Calculated properties

Task: estimate the r2SCAN+rVV10 result for the reaction O-AlCl2* + OH → O-AlCl(OH)* + Cl (ligand's substitution by a radical; following O-H* + AlCl3 → O-AlCl2* + HCl; the grafted Al is bonded to one O and one OH of the surface) on α-cristobalite SiO2(101) with a single-silanol surface concentration of 4.9 × 10¹⁴ cm⁻² (1.63 nm² supercell).
Answer: zero-point correction to the transition-state energy (relative to the separated reactants) 0.12 eV and zero-point correction to the reaction energy (from the separated reactants to the separated products) 0.11 eV

Task: estimate the r2SCAN+rVV10 result for the reaction Si-O + H2 → Si-H + H-O of one molecule with one Si-O bond in Si2N2O in non-crystalline form (attack on Si bonded to 3 O and 1 N, cleaving one 1.63 Å bond to O that bridges 2 Si at 120°, site chosen for low TS energy) (remark: a learned potential made the glass; the attacked bond doesn't fully break).
Answer: zero-point correction to the transition-state energy (relative to the free gas and the empty glass) 0.11 eV and zero-point correction to the reaction energy (from the free gas and the empty glass) 0.27 eV

Q: What does r2SCAN+rVV10 give for the reaction Si-C + H2 → Si-H + H-C of one molecule with one Si-C bond in amorphous hydrogenated silicon carbonitride (a-SiCN:H) containing 39 at.% hydrogen (Si36N22C28H54 model) (reaction at Si having 2 Si–N and 2 Si–C bonds, cleaving a representative 1.92 Å bond to C that is 4-fold coordinated by Si at 98°, 106° and 108° to the cleaved bond) (remark: the glass is a bond-switching model; other bonds change too)?
A: The zero-point correction to the transition-state energy (relative to the free gas and the empty glass) is 0.16 eV.